Computed values

Within HISS, H_{i}–N_{O} in cubic In2O3 (net spin 1 μB at charge +1 and 0 μB at charge 0, in a metastable form at charge 0) (remark: one charge is never the lowest (negative U); the host also self-traps holes; such values missed their lab check) is found to have a vertical emission energy if radiative (hole capture at charge 0) of 0.98 eV and a vertical photoionization energy (hole release from charge +1) of 3.48 eV.

Within DD-r2SCAN, the point defect Tc_{Ti} in rutile TiO2 (#136) (net spin 0 μB at charge +3 and 1 μB at charge +2) (remark: depends on the cell's size; the host also self-traps holes; such values missed their lab check) is found to have a vertical emission energy if radiative (hole capture at charge +2) of 0.20 eV and a vertical photoionization energy (hole release from charge +3) of 1.96 eV.

Within r²SCAN, V_{O}–Ba_{Hf} in monoclinic HfO2 (on the O site with 3 Hf neighbours at a mean 2.08 Å, net spin 0 μB at charge -2 and 1 μB at charge -3) (remark: a lower electronic state was found; one charge would lose its carrier to a band; the host also self-traps holes; such energies were too low in their lab check) is found to have a vertical emission energy if radiative (hole capture at charge -3) of 3.98 eV.

Within DD-r2SCAN, the point defect W_{Al} in sapphire (Al2O3) (net spin 2 μB at charge +1 and 3 μB at charge 0) (remark: a lower state was found; such values missed their lab check) is found to have a vertical emission energy if radiative (electron capture at charge +1) of 3.81 eV, a vertical photoionization energy (electron release from charge 0) of 6.13 eV, a vertical emission energy if radiative (hole capture at charge 0) of 4.02 eV and a vertical photoionization energy (hole release from charge +1) of 6.34 eV.

C on N's site next to a vacancy of N in β-Si3N4 (P63/m) (on the N site with 3 Si neighbours at a mean 1.73 Å and the N site with 3 Si neighbours at a mean 1.74 Å, net spin 1 μB at charge -1 and 0 μB at charge -2, in a metastable form at charge -2) was studied in DD-r2SCAN (remark: the pair isn't bound at some charges; such values missed their lab check), where its vertical emission energy if radiative (electron capture at charge -1) equals 1.21 eV, its vertical photoionization energy (electron release from charge -2) equals 3.58 eV, its vertical emission energy if radiative (hole capture at charge -2) equals 3.37 eV and its vertical photoionization energy (hole release from charge -1) equals 5.74 eV.

The point defect Pt_{Mg} in MgO (net spin 2 μB at charge 0 and 1 μB at charge -1) was studied in HISS (remark: such values missed their lab check), where its vertical emission energy if radiative (electron capture at charge 0) equals 0.66 eV, its vertical photoionization energy (electron release from charge -1) equals 3.83 eV, its vertical emission energy if radiative (hole capture at charge -1) equals 3.98 eV and its vertical photoionization energy (hole release from charge 0) equals 7.15 eV.

Within HSE06, the point defect N_{i} in HfZrO4 (#7) (net spin 1 μB at charge 0 and 0 μB at charge -1) (remark: such energies were too low in their lab check) is found to have a vertical emission energy if radiative (electron capture at charge 0) of 1.28 eV and a vertical photoionization energy (electron release from charge -1) of 4.70 eV.

Within r²SCAN, the point defect Ti_{La} in hexagonal La2O3 (#164) (net spin 1 μB at charge +2 and 0 μB at charge +1) (remark: one charge would lose its carrier to a band; such energies were too low in their lab check) is found to have a vertical emission energy if radiative (electron capture at charge +2) of 3.42 eV.

Within HSE06, Sn_{Si}–Al_{Si} in α-quartz SiO2 (#154) (net spin 2 μB at charge +1 and 1 μB at charge 0, in a metastable form at charge 0) (remark: such energies were too low in their lab check) is found to have a vertical emission energy if radiative (electron capture at charge +1) of 6.32 eV and a vertical photoionization energy (hole release from charge +1) of 1.50 eV.

Within DD-r2SCAN, the point defect Hg_{Ti} in tetragonal SrTiO3 (#140) (net spin 1 μB at charge +1 and 0 μB at charge 0, in a metastable form at charge +1) (remark: one charge is never the lowest (negative U); depends on the cell's size; may include a distortion of the host itself; such values missed their lab check) is found to have a vertical emission energy if radiative (electron capture at charge +1) of 1.37 eV, a vertical photoionization energy (electron release from charge 0) of 3.44 eV, a vertical emission energy if radiative (hole capture at charge 0) of 0.31 eV and a vertical photoionization energy (hole release from charge +1) of 2.38 eV.

C_{i}–Sc_{Si} in 4H-SiC (on the quasi-cubic site of Si, net spin 1 μB at charge 0 and 0 μB at charge -1, in a metastable form at charge -1) was studied in HISS (remark: such values missed their lab check), where its vertical emission energy if radiative (electron capture at charge 0) equals 0.69 eV, its vertical photoionization energy (electron release from charge -1) equals 1.96 eV, its vertical emission energy if radiative (hole capture at charge -1) equals 1.72 eV and its vertical photoionization energy (hole release from charge 0) equals 2.99 eV.

V_{Zn}–Ga_{Zn} in InGaZnO4 (#10) (with its cations ordered, net spin 1 μB at charge 0 and 0 μB at charge -1) was studied in HSE06 (remark: one charge is never the lowest (negative U); such energies were too low in their lab check), where its vertical emission energy if radiative (electron capture at charge 0) equals 1.05 eV, its vertical photoionization energy (electron release from charge -1) equals 3.01 eV and its vertical photoionization energy (hole release from charge 0) equals 1.96 eV.

V_{N}–V_{Al} in AlN (net spin 1 μB at charge +1 and 0 μB at charge 0, in a metastable form at charge 0) was studied in DD-r2SCAN (remark: such values missed their lab check), where its vertical emission energy if radiative (electron capture at charge +1) equals 3.49 eV, its vertical photoionization energy (electron release from charge 0) equals 5.17 eV, its vertical emission energy if radiative (hole capture at charge 0) equals 1.48 eV and its vertical photoionization energy (hole release from charge +1) equals 3.16 eV.

Within DD-r2SCAN, the point defect W_{i} in GaAs (net spin 1 μB at charge +1 and 0 μB at charge 0) (remark: such values missed their lab check) is found to have a vertical emission energy if radiative (electron capture at charge +1) of 0.25 eV, a vertical photoionization energy (electron release from charge 0) of 0.60 eV, a vertical emission energy if radiative (hole capture at charge 0) of 0.75 eV and a vertical photoionization energy (hole release from charge +1) of 1.10 eV.

A vanadium-for-Zr substitution in monoclinic ZrO2 (#14) (net spin 1 μB at charge 0 and 2 μB at charge -1) was studied in DD-r2SCAN (remark: the host also self-traps holes; such values missed their lab check), where its vertical emission energy if radiative (hole capture at charge -1) equals 1.53 eV and its vertical photoionization energy (hole release from charge 0) equals 4.18 eV.

Within HISS, the point defect Bi_{Zn} in ZnO (net spin 1 μB at charge +2 and 0 μB at charge +1) (remark: such values missed their lab check) is found to have a vertical emission energy if radiative (electron capture at charge +2) of 1.78 eV, a vertical photoionization energy (electron release from charge +1) of 3.41 eV and a vertical photoionization energy (hole release from charge +2) of 1.68 eV.

Within HISS, the point defect Ti_{Mo} in 2H-MoS2 (net spin 0 μB at charge 0 and 1 μB at charge -1) (remark: such values missed their lab check) is found to have a vertical emission energy if radiative (electron capture at charge 0) of 1.21 eV, a vertical photoionization energy (electron release from charge -1) of 1.26 eV, a vertical emission energy if radiative (hole capture at charge -1) of 0.07 eV and a vertical photoionization energy (hole release from charge 0) of 0.11 eV.

The point defect Mn_{B} in c-BN (net spin 1 μB at charge +1 and 2 μB at charge 0, in a metastable form at charge 0) was studied in r²SCAN (remark: a lower electronic state was found; such energies were too low in their lab check), where its vertical emission energy if radiative (electron capture at charge +1) equals 2.32 eV, its vertical photoionization energy (electron release from charge 0) equals 3.59 eV, its vertical emission energy if radiative (hole capture at charge 0) equals 1.40 eV and its vertical photoionization energy (hole release from charge +1) equals 2.67 eV.

Within DD-r2SCAN, Fe_{Ga}–Al_{Ga} in GaN (net spin 5 μB at charge 0 and 4 μB at charge -1) (remark: such values missed their lab check) is found to have a vertical emission energy if radiative (electron capture at charge 0) of 0.09 eV, a vertical photoionization energy (electron release from charge -1) of 1.22 eV, a vertical emission energy if radiative (hole capture at charge -1) of 2.47 eV and a vertical photoionization energy (hole release from charge 0) of 3.60 eV.

Pd on Ga's site in beta-Ga2O3 (C2/m) (on the Ga site with 6 O neighbours at a mean 2.00 Å, net spin 0 μB at charge +1 and 1 μB at charge 0) was studied in HSE06 (remark: such energies were too low in their lab check), where its vertical emission energy if radiative (electron capture at charge +1) equals 0.55 eV and its vertical photoionization energy (electron release from charge 0) equals 3.01 eV.

Within HSE06, Cr_{i}–Al_{Si} in Si (net spin 4 μB at charge +1 and 5 μB at charge 0) (remark: such energies were too low in their lab check) is found to have a vertical emission energy if radiative (electron capture at charge +1) of 0.79 eV, a vertical photoionization energy (electron release from charge 0) of 0.93 eV, a vertical emission energy if radiative (hole capture at charge 0) of 0.22 eV and a vertical photoionization energy (hole release from charge +1) of 0.35 eV.

The point defect W_{Ge} in rutile GeO2 (net spin 0 μB at charge +2 and 1 μB at charge +1) was studied in HSE06 (remark: such energies were too low in their lab check), where its vertical emission energy if radiative (electron capture at charge +2) equals 1.39 eV, its vertical photoionization energy (electron release from charge +1) equals 3.13 eV, its vertical emission energy if radiative (hole capture at charge +1) equals 0.64 eV and its vertical photoionization energy (hole release from charge +2) equals 2.39 eV.

Within DD-r2SCAN, In on P's site in zinc-blende InP (F-43m) (net spin 2 μB at charge +2 and 3 μB at charge +1) (remark: the spin is unsure; such values missed their lab check) is found to have a vertical emission energy if radiative (electron capture at charge +2) of 0.87 eV and a vertical photoionization energy (hole release from charge +2) of 0.61 eV.

The point defect Fe_{Ga} in CuAu-type InGaAs2 (net spin 5 μB at charge 0 and 4 μB at charge -1) was studied in HSE06 (remark: such energies were too low in their lab check), where its vertical emission energy if radiative (electron capture at charge 0) equals 0.33 eV, its vertical photoionization energy (electron release from charge -1) equals 0.51 eV, its vertical emission energy if radiative (hole capture at charge -1) equals 0.12 eV and its vertical photoionization energy (hole release from charge 0) equals 0.30 eV.